Simulation summary

amorphous indium gallium zinc oxide with an atomic ratio of In:Ga:Zn = 1:4:1, O atom (neighbours Ga at 1.85 Å (which has 4 O), Ga at 1.88 Å (4 O), Ga at 1.89 Å (5 O); 3.83 Å from the defect) at an O vacancy (charge +2; the missing O was bonded to 1 In and 2 Ga; nearest metals Ga at 2.1 Å, In at 2.1 Å, Ga at 2.6 Å, Ga at 3.0 Å and In at 3.5 Å), spectrum broadened by 1 eV, photon energies calibrated using the experimental ZnO peak by r2SCAN with a full core hole (remark: such values missed their lab check; a learned potential made the glass) → O K-edge XANES onset energy at σ = 0.25 Mb 533.05 eV, center of gravity of the O K-edge absorption from 528 to 548 eV 539.07 eV, energy of the 1st of 3 peaks in the oxygen K-edge X-ray absorption spectrum 535.1 eV, energy position of oxygen K-edge XANES peak 2 of 3 538.6 eV, O K-edge photoabsorption peak location (no. 3 of 3) 543.3 eV